Computed values

Within MS1, the La$_{2}$AsSe(001) surface (space group No. 141) (9.1 Å thin film) is found to have a work function φ of 2.65 eV.
The (110) surface of ScPtSn (space group F-43m) (4.5 Å film) was studied in GGA-PBEsol, where its work function φ equals 4.04 eV.
the La$_{5}$Ga$_{2}$(001) surface (space group No. 15) (8.7 Å thin film) was studied in HSE, where its work function φ equals 2.69 eV.
Within r²SCAN, the Ta$_{5}$Mo$_{2}$(100) surface (space group No. 139) (6.4 Å thin film) is found to have a work function φ of 3.91 eV.
A (10$\bar{1}$0) slab of PtAg$_{5}$ (thickness ≈ 13 Å, indexed as {11-20} in the underlying hexagonal cell, Cu substituted for the outermost Ag) was studied in r²SCAN (remark: doubtful), where its work function φ equals 4.56 eV.
Within HSE, the TaV$_{2}$W$_{3}$(110) surface (space group No. 123) (8.8 Å thin film) is found to have a work function φ of 4.93 eV.
Within r²SCAN, the Ti$_{3}$Pt$_{5}$(110) surface (space group No. 123) (4.7 Å thin film) is found to have a work function φ of 4.52 eV.
Within GGA-PBEsol, the (110) surface of Ca2HgSn (space group Fm-3m) (13.3 Å film) (remark: doubtful) is found to have a work function φ of 3.37 eV.
Within r²SCAN, a (001) film of Sc6Ag5Sn (about 7 Å thick ({110} on the underlying cubic axes), with Mg for the outermost Ag) is found to have a work function φ of 4.15 eV.
the BaPtAuBiSb(010) surface (space group No. 11) (7.2 Å thin film) was studied in r2SCAN+D3(BJ)+SOC, where its work function φ equals 3.75 eV.
Within HSE, the (010) surface of PdCo3SiGe3 (space group Cm) (3.6 Å film) is found to have a work function φ of 4.81 eV.
the Y$_{3}$PtAl$_{3}$Ge$_{2}$(10$\bar{1}$0) surface (space group No. 189) (12.0 Å thin film) was studied in HISS+SOC, where its work function φ equals 3.06 eV.
Within r²SCAN, the GaBiO$_{4}$(100) surface (space group No. 65) (9.9 Å thin film) is found to have a work function φ of 7.24 eV.
Within HSE, the (010) surface of Mg4La2IrRh (space group Amm2) (4.1 Å film) is found to have a work function φ of 3.02 eV.
the FeCo$_{5}$Ni$_{12}$(100) surface (space group No. 65) (10.4 Å thin film) was studied in HSE12 (remark: doubtful: the run may have ended in a false, metastable or unconverged electronic or spin state), where its work function φ equals 4.22 eV.
A (010) film of VRh5 (about 11 Å thick, with Ru for the outermost Rh) was studied in r²SCAN, where its work function φ equals 4.67 eV.
the Ta$_{2}$Rh(101) surface (space group No. 140) (11.9 Å thin film) was studied in v2-sregTM, where its work function φ equals 4.52 eV.
The (100) surface of YRuO3 (space group Pnma) (11.6 Å film) was studied in vdW-DF-C09 (remark: doubtful), where its work function φ equals 4.36 eV.
Within r2SCAN+SOC, the BaPt$_{2}$GeBi(100) surface (space group No. 11) (9.5 Å thin film) is found to have a work function φ of 3.44 eV.
Within HSE, the Mg$_{4}$Au$_{2}$In(10$\bar{1}$1) surface (space group No. 166) (11.9 Å thin film) is found to have a work function φ of 3.71 eV.
Within LDA, the K$_{2}$NaZnF$_{6}$(110) surface (space group No. 225) (8.8 Å thin film) is found to have a work function φ of 7.88 eV.
Within HSE12, the MnCo$_{4}$Ni$_{4}$(100) surface (space group No. 139) (7.4 Å thin film) is found to have a work function φ of 3.96 eV.
the Sr$_{4}$YTe$_{5}$(110) surface (space group No. 87) (14.5 Å thin film) was studied in GGA-PBEsol, where its work function φ equals 2.31 eV.
the Ti$_{4}$NbCo$_{5}$(101) surface (space group No. 123) (11.4 Å thin film) was studied in GGA-PBEsol, where its work function φ equals 4.00 eV.